First-principles data

Q: What does r2SCAN meta-GGA give for Ta5W6Mo (Immm)?
A: The mean Bader charge (Ta) is 0.70 e, the mean Bader charge (W) is -0.59 e and the mean Bader charge (Mo) is 0.06 e.

Q: What does r2SCAN meta-GGA give for Pt$_{2}$InS$_{3}$ (P$\bar{3}$m1)?
A: The wavelength (dip in reflectance) is 650 nm and the reflectance (dip in reflectance) is 30 %.

Task: estimate the r2SCAN meta-GGA result for La$_{2}$Pd$_{3}$AuAl$_{4}$ (P$\bar{4}$m2).
Answer: states at Fermi level with spin-orbit coupling 0.70 per eV per atom

Q: What does r2SCAN meta-GGA give for YPd$_{4}$Au$_{5}$ (C2/m)?
A: The absorption of a small sphere in water (400 to 700 nm) is 18 μm²/μm³ and the absorption of a small sphere in water (700 to 1350 nm) is 5.4 μm²/μm³.